Within DFT-r2SCAN, the recoil ejection of F from the surface of fluorinated m-HfO2(-111) (18.3 F/nm²) (F on top of the slab with 1 F-Hf bond to the surface, kicked 25° off the outward normal along a random unobstructed azimuth, 1.31 nm² lateral cell, 0 K) is found to have a bond length d_F–Hf to the substrate before the impulse of 1.88 Å, a Bader charge on the kicked F atom before the kick of -0.64 e and an average Bader charge on the bonded Hf neighbours prior to recoil of 2.73 e.
The band of the rock of CH2 bonded to C and N (mixed with the rock of CH3 bonded to C; the 2nd highest in wavenumber of 3 such; one mode per cell) at the reacting site after the step O-H* + Hf(NEt2)4 → O-Hf(NEt2)3* + HNEt2 on SiO2(101) (α-cristobalite, 4.9 single silanols/nm²) (supercell cross-section 1.6 nm²) was studied in r2SCAN+rVV10 (remark: such values missed their lab check in r2SCAN+rVV10; the product may have lower forms), where its band position (harmonic approximation) equals 1148 cm-1.
An N atom (in C11H24N3Zr; bonded to 2 C and Zr; accepting an H bond from O; one of 2 alike) of reacted ZrCp(NMe2)3 (turned into C11H24N3Zr (with H from the slab, on O)) on amorphous Al2O3 bearing 7.2 OH groups per square nanometer (surface coverage 0.45 nm⁻²) was studied in r2SCAN ΔSCF on r2SCAN+rVV10 geometries (remark: its lab check passed, but had no case like this; one small patch, and a learned potential made the glass; the surface is metastable, as it has a lower form; other products may be lower), where its binding energy E_b of the nitrogen 1s level with respect to the vacuum level of the surface without adsorbates (calibrated to one measured line) equals 402.95 eV.
A gain peak (mostly the antisymmetric deformation of CH3 bonded to C) in the infrared difference spectrum (after less before, reacting groups only, field normal to the surface, 20 cm-1 line width) of the step Si-H* + Ir(acac)3 → Si-Ir(acac)2* + Hacac on H–Si(100)(2×1) with one Si–H bond per dimer atom (supercell cross-section 1.2 nm²) was studied in r2SCAN+rVV10 (remark: the product may have lower forms), where its band position (harmonic approximation) equals 1458 cm-1.
the reaction Ru(PhEt)(chd)* → Ru(PhEt)* + chd* on Ru(0001) precovered with 0.6 PhEt per nm² (1.59 nm² cell, PhEt: ethylbenzene, chd: 1,3-cyclohexadiene) was studied in optB88-vdW//rev-vdW-DF2 (remark: the same calculation in rev-vdW-DF2 missed its lab check on clean surfaces' barriers; the barrier may be too high, as the path starts above the reactants' lowest state; the clean surface's value is doubtful; further bonds break past the saddle; it binds differently on the clean surface), where its transition-state energy relative to that on the clean surface, both referenced to the gas phase equals 2.45 eV.